Compound  Space group  Theory  Result
GeLa6Si2  Immm, #71  DFT (r2SCAN)  states at the Fermi level per eV per atom of its element (La 5d) 1.08; states at the Fermi level per eV per atom of its element (La 4f) 0.094; states at the Fermi level per eV per atom of its element (Ge 4s) 0.024; states at the Fermi level per eV per atom of its element (Ge 4p) 0.19; states at the Fermi level per eV per atom of its element (Si 3p) 0.14
LaRh2GeP  P4/nmm  DFT (r2SCAN)  bulk modulus 155 GPa
Ag2O9Ti4  C2/m, #12  r²SCAN + SOC  valence spin splitting 0.00 meV; valence spin splitting coefficient α 0.00 eV Å; conduction spin splitting 0.00 meV; conduction spin splitting coefficient α 0.00 eV Å
AgFrHfTe3  P21/m, #11  r²SCAN+rVV10  electrons per atom (filled shells, Ag 4d) 9.9; band centre from the valence band top (filled shells, Ag 4d) -4.61 eV; electrons per atom (filled shells, Hf 5d) 2.8; electrons per atom (filled shells, Te 5s) 1.8; band centre from the valence band top (filled shells, Te 5s) -11.26 eV; electrons per atom (filled shells, Te 5p) 4.7